Computed values

- BCl3 on unpassivated, bare Ru(10-10), coverage 1.09 per nm², intact: rev-vdW-DF2 (remark: at best metastable, as a reacted form is lower in r2SCAN+rVV10) shortest interfacial B-Ru bond, adsorbate B to substrate Ru 2.13 angstrom
- the reaction HCOOH* → CHOH* + O* on Ir(111) precovered with 1.9 acac per nm², 1.61 nm² cell, acac: acetylacetonate: harmonic transition-state theory on rev-vdW-DF2 (remark: this method missed its lab check on clean surfaces' barriers) log₁₀ of the forward rate constant kf (s⁻¹) at 200 °C 2.1, log₁₀ of the forward rate constant kf (s⁻¹) at 300 °C 3.8, log₁₀ of the forward rate constant kf (s⁻¹) at 400 °C 4.9, log10 of the reverse reaction rate per site in s⁻¹ at unit coverages and 300 °C 6.1
- orthorhombic (Pca2_1) ZrO2(001) ferroelectric capacitor with Mo(110) electrodes at zero bias, 8 cation planes thick, bcc Mo strained to fit the film, abrupt single-domain model, polarization counted from cubic fluorite, with 1/2 O removed and 1/2 N added for each outermost cation at its top interface, polarized away from the top interface: r²SCAN+rVV10 (remark: not checked against measurements) electric field in the film perpendicular to the interfaces (positive in the polarisation direction) 0.5 MV/cm
- wurtzite AlN, interstitial nitrogen next to substitutional silicon on the aluminum site (N(i)–Si(Al)), charge +1, spin 1/2, about Cs symmetry, nucleus: Si with 4 N at 1.70 to 1.76 Å, part of the defect, 1.7 Å from the atom with the most spin: PBEsol on HSE06 geometries (remark: the isotropic part lacks core polarization) ²⁹Si isotropic hyperfine coupling constant 15.7 MHz, anisotropic ²⁹Si hyperfine constant b (A∥ = a + 2b) 0.88 MHz
- a-GaZnO (Ga:Zn = 5:1), Ga atom (bonded to 4 O; 3.18 Å from the defect) at interstitial H (charge +1; as a hydroxyl; nearest metals Ga at 2.4 Å, Zn at 2.5 Å, Ga at 3.0 Å, Ga at 3.1 Å and Ga at 3.2 Å): DFT-r2SCAN (remark: not checked against measurements; a learned potential made the glass; without the cell's charged background, about 0.2 eV higher per unit of positive charge; with the core hole its sign may differ) Ga 1s binding energy shift in the initial-state approximation, relative to the Ga mean in the pristine film 0.18 eV, Ga 1s binding energy shift without final-state effects, relative to the same atom in the absence of the defect 0.50 eV
- C on Si's site near the interface of nitrided SiO2 on 4H-SiC(11-20), 3.7 Å into the 4H-SiC from interface 1, at a site bonded to 4 C: DFT-HSE06 (remark: one site in one model; this method missed its lab check) effective correlation energy U_eff at charge state 0 3.07 eV, effective correlation energy U_eff at charge state -1 0.22 eV
- bare monoclinic HfO2(-111), Si atom (bonded to 3 H and Si) of intact adsorbed Si2H6, coverage 0.76 per nm²: PBEsol ΔSCF on r²SCAN+rVV10 geometries (remark: not checked against measurements; at best metastable, as a reacted form is lower) Si 2p3/2 core-level shift with respect to Si bound to 3 H and another Si in gaseous Si2H6 -1.72 eV
- the aqueous equilibrium [Ba(H2PO4)(H2O)8]⁺ ⇌ [Ba(HPO4)(H2O)7] + H2O + H⁺, ligand, in any protonation state: phosphate: LC-ωPBE-D3(BJ)/SMD//B3LYP-D4 with no outer waters and a literature proton hydration energy (remark: the same calculation in ωB97M-V/SMD missed its lab check; the method's mean absolute error on like measurements is 4.1 log units) negative base-10 logarithm of the acid dissociation constant at 25 °C 3.8
- N diffusion along the Σ11 [1-10] symmetric tilt boundary with a (113) boundary plane in fcc Au: DFT-r2SCAN (remark: this method missed its lab check) diffusion barrier of interstitial N along [1-10] 0.67 eV, diffusion barrier of interstitial N along [33-2] 0.78 eV
- (0001)-oriented β-Si3N4 with 6.0 NH2 and 6.0 NH surface species per nm², band of the antisymmetric N-H stretch of NH2 bonded to Hf (one mode per cell) at the reacting site before the step N-Hf(NH2)(NEtMe)2* + NH3 → N-Hf(NH2)2(NEtMe)* + HNEtMe (earlier: Hf(NEtMe)4 binds at N-H and loses NEtMe as HNEtMe, then NH3 replaces the grafted group's NEtMe with NH2, releasing HNEtMe), 1.5 nm² cell: rev-vdW-DF2 (remark: such values missed their lab check in r2SCAN+rVV10) harmonic vibrational frequency 3456 1/cm
- α-cristobalite SiO2(101) bearing 4.9 F per nm², subsequently dosed with 4.9 HF per nm², recoil ejection of H from the surface, kick along the outward normal to the H atom and not to its ligands, which has 1 H-F bond to the surface or its ligands and lies 1.16 Å below the highest atom, 1.63 nm² cell at 0 K, one trajectory after a recoil of 7.445 eV, the departing fragment being the kicked atoms with any ligands that hung on them, less any that have broken away: r²SCAN molecular dynamics KE_⊥ of the departing fragment at 28.71 fs 0.30 eV
- Ag (Fm-3m), unsupported 0.71-nm-thick nanosheet with (111) faces, made, 3 atomic layers, with 6.9 F atoms/nm² adsorbed in an ordered layer on the top face: PBEsol on rescaled r²SCAN geometries density of states at the Fermi energy per conductor atom 0.261 states/(eV atom)
- tetragonal GeO2, germanium vacancy defect next to substitutional arsenic on the germanium site (VGe–AsGe), charge -2, spin 1/2, about C1 symmetry, nucleus: O with 3 Ge at 1.87 to 1.91 Å, 2.67 Å from the atom with the most spin: DFT-HSE06 isotropic hyperfine interaction with the oxygen-17 nucleus -3.40 MHz, axial component of the ¹⁷O hyperfine tensor, (A∥ − A_iso)/2 -3.35 MHz, eQV_zz/h at the ¹⁷O nucleus 7.65 MHz, EFG asymmetry parameter η 0.13, N↑ − N↓ in the atom's Voronoi cell 0.016 electrons, PAW-sphere s spin population of the atom 0.001 electrons
- Si–O bond cleavage of Si(CH2CH2CF3)(CH3)2–OSiH3 by the F⁻ anion in aqueous solution (cluster model of a silylated oxide or low-k dielectric film), 3 further explicit waters, etchant at 1 mol/L, associative path: ωB97M-V/C-PCM//B3LYP-D4 (remark: this method missed its lab check; the change with temperature is unreliable) base-10 logarithm of the per-bond Eyring rate in s⁻¹ at 80 °C and an etchant concentration of 1 mol L⁻¹ -1.0
- clean Cu(111), surface Cu atom (bonded to 9 Cu, and to Si of the adsorbate; level with the adsorbate-free surface's top heavy atom) beside reacted SiH2Br2 (split into BrH2Si (on Cu) and Br (on Cu)), coverage 1.14 per nm²: r²SCAN on r²SCAN+rVV10 geometries (remark: other products may be lower) Q_Bader of Cu (ground state) -0.10 e, Bader charge of Cu with the core hole (hole charge included) 0.42 e
- w-Al0.67Sc0.33N(0001) capacitor (Mo(110) electrodes, shorted, V = 0), 8 cation planes thick, ordered alloy with zigzag chains of the rarer cation, bcc Mo strained to fit the film, abrupt single-domain model, with 1/3 N removed for each outermost cation at its top interface, at the bottom electrode: LDA on r²SCAN+rVV10 geometries (remark: the same calculation in r2SCAN+rVV10 missed its lab check; includes any change in the interface's bonding) n-type SBH difference between polarization states (away from minus toward the electrode) -0.34 eV
- InGaZnO4 (P2/m), Hf on In's site next to interstitial O, with its cations ordered, on the In site with 6 O neighbours at a mean 2.19 Å, net spin 0 μB at charge +1 and 1 μB at charge 0, in a metastable form at charge +1: HISS (remark: a lower electronic state was found; one charge is never the lowest (negative U); from an extrapolated curve; such barriers missed their lab check, and real ones can be far lower) Marcus barrier for electron capture in charge state +1 0.44 eV, hole capture barrier from Marcus theory (initial charge state 0) 0.01 eV
- surface-fluorinated α-Al2O3(0001), 10.2 F nm⁻², ligand transfer F* + Zn(CH3)2 → CH3* + ZnF(CH3), which hands CH3 to a top Al atom (originally bonded to 2 O and 2 F), 1.37 nm² cell: ωB97M-V//r²SCAN+rVV10 (remark: not checked against measurements; the starting site has a lower form) relative energy of the most stable bound configuration found, referenced to the separated reactants -1.32 eV, ΔE from the most strongly bound state found to the isolated products 1.85 eV
- a-InGaO (In:Ga = 1:2), O atom (bonded to 1 In and 2 Ga; 2.63 Å from the defect) at an O vacancy with one H 4.3 Å away (charge +1; as H on metal; the missing O was bonded to 1 In and 2 Ga; the metals nearest to the vacant site are Ga at 1.9 Å, In at 2.0 Å, Ga at 2.3 Å, In at 2.9 Å and Ga at 3.5 Å): DFT-r2SCAN (remark: such values missed their lab check; a learned potential made the glass) oxygen-17 quadrupolar coupling C_Q 6.58 MHz, EFG asymmetry parameter η 0.34
- Ge(111) surface with each topmost Ge atom bonded to one H atom, etch step (*Ge)GeF3 + HF(g) + HF(g) → *GeH + GeF4(g) + HF(g) (HF breaking the last Ge-Ge back bond, with a second HF as the proton's relay; once the site has reacted with 2 HF), 1.25 nm² cell: HSE06-D3(BJ)//r²SCAN+rVV10 (remark: not checked against measurements; may include the relief of strain in an etched pit; other bonds change too; the product probably lies well above its usual form) ΔE (separated reactants → separated products) 1.41 eV
- Ga3AlP4 (P-43m), tungsten interstitial (W(i)), an ordered alloy: DFT-HSE06 (remark: a lower state may be missing; spin-orbit coupling matters here, and is left out; less sure for a partly filled d or f shell; a charge may not be stable; this method missed its lab check) E(3+/2+) - E_VBM 0.06 eV, E_CBM - E(3+/2+) 2.23 eV
- bimolecular gas-phase insertion step SiCl2 + SiH(CH3)3 → CH3Si(CH3)2SiHCl2: ωB97M-V//ωB97X-D3(BJ) Eckart tunneling correction factor for the highest transition state at 100 °C 1.1, Eckart tunneling correction factor for the highest transition state at 200 °C 1.1, Eckart tunneling correction factor for the highest transition state at 300 °C 1, Eckart tunneling correction factor for the highest transition state at 400 °C 1
- 4H-SiC, substitutional titanium on the silicon site next to substitutional phosphorus on the silicon site (TiSi–PSi), 4H polytype, charge 0, spin 1/2, on the quasi-cubic site of Si and the quasi-cubic site of Si, about C1 symmetry, nucleus: Si with 4 C at 1.84 to 1.91 Å, 3.02 Å from the atom with the most spin: PBEsol on HSE06 geometries (remark: the isotropic part lacks core polarization) ²⁹Si isotropic hyperfine coupling constant -36.0 MHz, anisotropic ²⁹Si hyperfine constant b (A∥ = a + 2b) -0.40 MHz
- distorted cubic TaN(100) without adsorbates, Zr atom (bonded to 3 N and 5 C, and to N of the surface) of intact adsorbed ZrCp(NMe2)3, coverage 0.65 per nm²: PBEsol ΔSCF on r²SCAN+rVV10 geometries (remark: its lab check passed, but had no case like this; the thin slab distorts; the surface is metastable, as it has a lower form; the slab is probably too thin, so it may be 0.4 eV off; its calibration, in a metal, may not carry over; less sure for a transition metal in a compound) EB(Zr 3d5/2) (EF = 0, calibrated to one experimental line) 180.40 eV